Computed values

1. amorphous InGaZnO₄ cooled from the melt at 3 K/ps, O atom (neighbours Ga at 1.90 Å (which has 3 O), Zn at 1.97 Å (4 O), In at 2.14 Å (5 O); 1.94 Å from the defect) at an O vacancy holding one H (charge -1; as H on metal; the missing O was bonded to 3 Ga; nearest metals Ga at 1.9 Å, Ga at 2.4 Å, Ga at 2.5 Å, Ga at 2.7 Å and Zn at 3.4 Å): HSE06 ΔSCF on r²SCAN geometries (remark: not checked against measurements; a learned potential made the glass; it may ionize in a larger cell; metals trap two of the electrons, and in HSE06 such forms are almost never as stable as charge +1; without the cell's charged background, about 0.2 eV higher per unit of positive charge) core-level O 1s binding-energy shift (relative to its element's mean in the defect-free film) -0.85 eV